We ran r²SCAN+rVV10 on a B atom (in BCl2; bonded to 2 Cl, and to 2 Pt of the surface) of the adsorbed product of the step BCl3 → BCl2* + Cl* on clean Pt(111) (areal coverage of 0.94 per square nanometer) (remark: the program warned about the relaxation's electronic state; the product may have lower forms) and found that its d_min(B–Cl) is 1.78 angstrom, its longest B-Cl bond distance is 1.88 angstrom, its adsorbate–surface B–Pt bond length is 2.10 angstrom and its height along the surface normal, measured from the adsorbate-free slab's topmost heavy atom is 1.8 angstrom.